DFT results

## MoSeTe (#6), point defect Sb_Te (site 3 of 4), Sb doping level: 25%
DFT (LDA) results
density of states N(E) averaged over approximately E_F ± 0.4 eV: 0.454 states/eV per atom

## WSTe (P63mc)
MACE-MPA-0+D3(BJ) (machine-learned potential) results
cell volume per atom: 21.2 A^3/atom

## HfSnSe4 (P-3m1), Cl substituting for Se (next to 3 Hf), 1 in 16
PBE+D3(BJ) results
remark: doubtful
net spin magnetic moment per cell: 0.332 μ_B
maximum site-projected spin moment: 0.055 μ_B

## In₃GaSe₃S (#6)
PBE+D3(BJ) results
formation energy from the elements: -0.51 eV atom⁻¹

## CaCrF₄ (#140)
PBEsol+U results
maximum site-projected spin moment: 3.096 μ_B

## SnCdSeTe (#160), (112̄0) surface, 6.4-Å-thick slab
DFT-PBEsol results
specific surface energy: 0.28 J m⁻²

## SiGe (#15), (001) surface, slab thickness 4.8 Å, H-passivated
DFT-PBEsol results
computed lowest direct bandgap: 1.845 eV

## Ba3W2O9 (R-3c)
HSE06@PBE results
computed largest spacing between adjacent energy levels near the Fermi level: 5.267 eV
computed energy of the lowest unoccupied state relative to the highest occupied state: 5.267 eV